Calculated properties

Within r2SCAN+rVV10, free-standing wz-AlN(0001) (bulk space group P6_3mc, thickness of 10 cation layers) (2×2 cell, with 3 × (F⁻ added on the positive face and H⁺ added on the negative face) per 33 Å² cell) (remark: not checked against measurements) is found to have a surface stress along the cell's 6.20 Å edge (positive if tensile) of 2.49 N/m, a surface stress perpendicular to the cell's 6.20 Å edge (positive if tensile) of 0.76 N/m and a magnitude of the shear surface stress along the cell's 6.20 Å edge of 0.00 N/m.